Compound, Symmetry, Method, Result
tetragonal YPt2Ag, #139, PET-OMAD-S (machine-learned potential), elastic stiffness constant C44 72.90 GPa; νH 0.329; longitudinal wave speed cL in a polycrystal 3.990 km/s; vt (polycrystal) 2.016 km/s; θD from elastic constants 258.8 K
monoclinic Cd3Ga3Bi3SeS2, #8, DFT (LDA), E_form -0.3 eV/atom